Calculated properties

compound; system; method; remark; result
bare amorphous Al2O3; one impact of a neutral 25 eV Ar atom, incident along the normal, on a line that passes 0.83 Å from O 1.5 Å below the top and 1.21 Å from Al 1.9 Å below the top, slab at 0 K, depths below the host's highest atom, negative above it; r²SCAN molecular dynamics; "one trajectory, not a mean; a learned potential made the glass"; "depth of the incident particle at 48.3 fs 1.23 Å; depth of the incident particle at 86.6 fs 1.16 Å; depth of the incident particle at 136.4 fs 0.06 Å; depth of the incident particle at 154.8 fs -0.53 Å; depth of the incident particle at 173.2 fs -1.18 Å; depth of the incident particle at 206.9 fs -2.41 Å"
Si(100)-(2×1), with one Br on each dimer atom; one impact of a neutral 5 eV F atom, incident along the normal, aimed at a point 0.1 Å from the highest Si atom, on a line that passes 0.77 Å from Br 2.1 Å above the top and 0.10 Å from Si at the top, slab at 0 K, depths below the host's highest atom, negative above it; r²SCAN molecular dynamics; one trajectory, not a mean; "depth of the incident particle at 1.2 fs -5.41 Å; depth of the incident particle at 9.7 fs -4.78 Å; depth of the incident particle at 18 fs -4.15 Å; depth of the incident particle at 26.5 fs -3.53 Å; depth of the incident particle at 31.2 fs -3.28 Å; depth of the incident particle at 40.4 fs -3.19 Å"
amorphous SiO2 (1.4 free OH nm⁻²); one impact of a neutral 50 eV Ar atom, at 75° polar incidence onto a 0 K slab, trajectory passing 1.09 Å from O 0.7 Å below the top and 0.87 Å from Si 1.7 Å below the top, depths measured from the host's highest atom, positive downward, negative above; r²SCAN molecular dynamics; "one trajectory, not a mean; a learned potential made the glass"; "depth of the incident particle at 0.8 fs -3.36 Å; depth of the incident particle at 5 fs -3.20 Å; depth of the incident particle at 9.2 fs -3.03 Å; depth of the incident particle at 13.4 fs -2.86 Å; depth of the incident particle at 17.6 fs -2.69 Å; depth of the incident particle at 21.7 fs -2.53 Å"
bare Cu(100) surface; one impact of a neutral 25 eV Ar atom, 0° off-normal, 0 K slab, initial line of flight 0.95 and 1.75 Å from two Cu atoms of the top layer, depth z positive into the slab from the outermost host atom; r²SCAN molecular dynamics; one trajectory, not a mean; "depth of the incident particle at 35.8 fs -0.66 Å; depth of the incident particle at 48.7 fs -0.47 Å; depth of the incident particle at 87.3 fs -1.41 Å; depth of the incident particle at 103.9 fs -2.05 Å; depth of the incident particle at 120.1 fs -2.69 Å; depth of the incident particle at 152.6 fs -3.96 Å"
monolayer hexagonal BN (h-BN), freestanding; one impact of a neutral 25 eV Ne atom, normal incidence, on a line 0.71 Å from B and 0.73 Å from N, both at the top, slab at 0 K, depth measured down from the highest host atom, negative above it; r²SCAN molecular dynamics; one trajectory, not a mean; "depth of the incident particle at 0.8 fs -2.92 Å; depth of the incident particle at 5 fs -2.27 Å; depth of the incident particle at 9.3 fs -1.63 Å; depth of the incident particle at 14.7 fs -0.98 Å; depth of the incident particle at 35.5 fs -1.01 Å; depth of the incident particle at 52.9 fs -1.62 Å"